Simulation summary

Task: estimate the a collision-limit estimate on ωB97M(2)//PBE0-D3(BJ) with Lindemann falloff result for the gas-phase reaction CH3C(CH3)NH → CH3C(CH3)N + H (remark: not checked against measurements).
Answer: decadic logarithm of the maximum rate coefficient in s⁻¹ at 300 °C in 100 Pa of N2 -17.9